crystal, system, method, remark, "core-level In 3d5/2 binding energy (from the vacuum level of the adsorbate-free surface, calibrated to one measured line) [eV]"
bare (111) surface of cubic bixbyite In2O3, "surface In atom (bonded to 5 O, and to Cl of the adsorbate; 0.9 Å below the adsorbate-free surface's top heavy atom; one of 2 alike) beside reacted Cl2 (split into Cl (on O) and Cl (on In)), 0.56 nm⁻² coverage", PBEsol ΔSCF on r2SCAN+rVV10 geometries, "its lab check passed, but had no case like this; its calibration, in a metal, may not carry over; other products may be lower", 449.51
(10-10)-oriented AlN whose outermost Al atoms each carry one NH2 and whose outermost N atoms each carry one H, "In atom (bonded to 3 C, and to N of the surface) of intact adsorbed InMe3, 1.08 nm⁻² coverage", r2SCAN ΔSCF on r2SCAN+rVV10 geometries, "its lab check passed, but had no case like this; its calibration, in a metal, may not carry over", 447.86